Q: What does DFT (r2SCAN) give for an O atom (bonded to 1 In and 2 Ga; to 2 In and 1 Ga without the defect; 2.84 Å from the defect) at interstitial H (charge -1; as H on metal; nearest metals In at 1.8 Å, Ga at 2.1 Å, Ga at 2.6 Å, Ga at 2.8 Å and Ga at 2.8 Å) in amorphous InGaZnO4 (cooled at 3 K/ps) (remark: such values missed their lab check; a learned potential made the glass; usually not the lowest form at this charge; includes a lasting rearrangement of the glass)?
A: The ¹⁷O QCC (C_Q) is 2.82 MHz and the EFG asymmetry parameter η is 0.81.